{"compound": "La8Sb3As2S3", "space_group": "C2/m, monoclinic", "system": "-1% [001] uniaxial strain", "method": "r²SCAN", "longest distance from La to its first shell of neighbours [Å]": 3.187, "mean transverse strain [%]": 0.292}
{"compound": "LaYAl2O6", "space_group": "Imm2", "system": "at 12 GPa", "method": "r²SCAN", "longest distance from La to its first shell of neighbours [Å]": 2.891, "change in volume [%]": -5.100}